Computed values

Compound, Space group, Case, Method, Remark, Strain normal to the (010) plane [%]
Ru3IrO8, Cmmm, -2% (010) biaxial strain, DFT-r2SCAN, -, 1.074
GeSi2O6, C2, +1% (010) biaxial strain, DFT-PBE, -, -0.328
CoNiGeSi, P21, -3% (010) biaxial strain, DFT-PBEsol, -, 3.663
CoNi2Cu, P2/m, -2.4% (010) biaxial strain, DFT-PBEsol, doubtful, 1.903
Nb2Ru4CuAl3, Amm2, +1.6% (010) biaxial strain, DFT-r2SCAN, -, -1.456
Ba2ScNbO6, Pmm2, +1.2% (010) biaxial strain, DFT-PBEsol, -, -0.767
MoAg, Cmmm, +1.2% (010) biaxial strain, DFT-PBEsol, -, -1.675
Mn6Pt5Cu, Pmmm, -2.4% (010) biaxial strain, DFT-PBE, doubtful, 3.565
ZrSnO4, Cmmm, -1% biaxial strain in the (010) plane, DFT-PBEsol, doubtful, 0.342